HSE06 predicts that the (1 1 0) MnPd4Cu4 surface (space group I4/mmm) (film 11.1 angstroms in thickness) has a calculated band gap of 0.00 eV.
LDA gives a slab cut parallel to the (001) plane of MoSi2 (t ≈ 8 Å, outermost Si atoms replaced with Al) a density of states within about 0.2 eV of the Fermi level of 0.740 states/eV per atom.
PBEsol gives Nb8NiPt3 (space group I4mm) a bulk modulus of 211 GPa.
TM gives Ti4C2GeSn (space group P-6m2) a density of states within about 0.2 eV of the Fermi level of 0.415 states/eV per atom.